DFT results

Al(NMe2)3 adsorbed on TiN(111), with a full layer of NH in the places of the next N, intact molecule, surface coverage 1.08 nm^-2
functional: rev-vdW-DF2
remark: not checked against measurements; an idealized termination; counts from the monomer, though the vapour can be largely dimers
adsorption energy, negative when adsorption is favourable: -0.96 eV

NMe3 adsorbed on α-cristobalite SiO2(101) with 4.9 single silanols per nm², intact molecule, surface coverage 0.61 nm^-2
functional: rev-vdW-DF2//r2SCAN+rVV10
remark: the same calculation in r2SCAN+rVV10 missed its lab check
adsorption energy, negative when adsorption is favourable: -0.85 eV

In(acac)3 adsorbed on bare β-Ga2O3(010), coverage 0.49 per nm², intact
functional: ωB97M-V//r2SCAN+rVV10
remark: not checked against measurements; partly dissociated, with a bond stretched by over 18%; the surface is metastable, as it has a lower form
adsorption energy, negative when adsorption is favourable: -5.98 eV

Mg(EtCp)2 adsorbed on bare Cu(111), intact molecule, surface coverage 0.67 nm^-2
functional: r2SCAN+rVV10
remark: this method missed its lab check; at best metastable, as a reacted form is lower in r2SCAN+rVV10
adsorption energy, negative when adsorption is favourable: -1.24 eV

cyclo[CH2CH2CH2CHCH](ads) on Ir(211)
functional: rev-vdW-DF2
remark: this method missed its lab check
surface binding energy of the adsorbate, Eb (negative if bound): -2.20 eV
ΔE_form (ref. CH4(g) and H2(g)): 2.61 eV

Cl2 adsorbed on hydroxylated monoclinic HfO2(-111), with 2.3 terminal OH and 2.3 bridging OH per nm², coverage 0.76 per nm², intact
functional: r2SCAN+rVV10
remark: not checked against measurements
adsorption energy, negative when adsorption is favourable: -0.76 eV

Mo((CH3)3CN)2(N(CH3)2)2 adsorbed on Mo(110) precovered with 9.1 NH per nm², supercell area of 1.75 nm²
functional: RPBE//rev-vdW-DF2
remark: the same calculation in rev-vdW-DF2 missed its lab check on clean surfaces; it may split as it lands
surface binding energy of the adsorbate, Eb (negative if bound): 0.62 eV

CF2 adsorbed on a free monolayer of MoS2, with one top S in 16 missing, coverage 0.72 per nm², intact
functional: RPBE-D3//r2SCAN+rVV10
remark: not checked against measurements
adsorption energy, negative when adsorption is favourable: -1.07 eV

atomic H adsorbed on bare β-Mo2N(001), coverage 0.69 per nm²
functional: RPBE
remark: the same calculation in r2SCAN+rVV10 missed its lab check; the surface is metastable, as it has a lower form
adsorption energy, negative when adsorption is favourable: -2.59 eV
adsorption energy referenced to half a gas-phase H2 molecule: -0.30 eV

dmbd adsorbed on Al-terminated RuAl(100), dmbd: 2,3-dimethylbutadiene
functional: optB88-vdW//rev-vdW-DF2
remark: the same calculation in rev-vdW-DF2 missed its lab check
surface binding energy of the adsorbate, Eb (negative if bound): -2.09 eV
ΔE_form (ref. CH4(g) and H2(g)): 3.66 eV

Ta(NtBu)(NEt2)3 adsorbed on bare anatase TiO2(101), coverage 0.52 per nm², intact
functional: RPBE-D3//r2SCAN+rVV10
remark: not checked against measurements
adsorption energy, negative when adsorption is favourable: -1.59 eV

atomic chlorine adsorbed on the Ge(100)-(2×1) surface with one OH and one H per dimer, all OH groups on the same side of the dimer row, adsorbate surface density 0.78 × 10¹⁸ m⁻²
functional: HSE06-D3//r2SCAN+rVV10
remark: not checked against measurements; the program warned about an electronic state; a self-trapped state could be lower; the gap nearly closes, so it's sensitive to the cell and method
adsorption energy, negative when adsorption is favourable: -1.79 eV
adsorption energy referenced to half a gas-phase Cl2 molecule: -0.48 eV

atomic F adsorbed on hydroxylated bixbyite In2O3(111), with 3.4 bridging OH per nm², adsorbate surface density 0.56 × 10¹⁸ m⁻²
functional: r2SCAN+rVV10
remark: not checked against measurements; the gap nearly closes, so it's sensitive to the cell and method
adsorption energy, negative when adsorption is favourable: -2.36 eV
adsorption energy referenced to half a gas-phase F2 molecule: -1.50 eV

AlHI2 on the Al/Rh-terminated (110) surface of RhAl
functional: optB88-vdW//rev-vdW-DF2
remark: the same calculation in rev-vdW-DF2 missed its lab check; a bond is so stretched that an adsorbate may be little more than its pieces; some starts fell apart, so it may be short-lived
surface binding energy of the adsorbate, Eb (negative if bound): -2.94 eV
E_form (ref. Al(s), HI(g), H2(g)): -4.58 eV

SiMe4 adsorbed on AlN(0001), with NH2 on three in four of the top Al atoms and NH3 on the rest, intact molecule, surface coverage 1.00 nm^-2
functional: r2SCAN+rVV10
remark: not checked against measurements; the slab has an unscreened polarization field
adsorption energy, negative when adsorption is favourable: -0.35 eV

adsorbed F atom on Si-precovered Rh(111), Si precoverage 15.9 × 10¹⁴ cm⁻², supercell area of 1.01 nm²
functional: r2SCAN+rVV10//rev-vdW-DF2
remark: the same calculation in rev-vdW-DF2 missed its lab check on clean surfaces; the slab's lower magnetic state isn't used
surface binding energy of the adsorbate, Eb (negative if bound): -4.72 eV
weakening of adsorption relative to the clean surface (positive if weaker): -0.97 eV